First-principles data

r²SCAN+rVV10 gives CuAuAl2Te4 [I-42m, No. 121] a shear elastic modulus of 22 GPa and a Young's modulus of 59 GPa.
r2SCAN predicts that ScNb2 [P-3m1, No. 164] has a shear elastic modulus of 41 GPa and a Young's modulus of 109 GPa.
r2SCAN predicts that TiMoC2 [C2/m, No. 12] has a shear elastic modulus of 192 GPa and a Young's modulus of 471 GPa.
r²SCAN+rVV10 predicts that Mg2HgZnTe4 [I-4, No. 82] has a shear elastic modulus of 15 GPa and a Young's modulus of 41 GPa.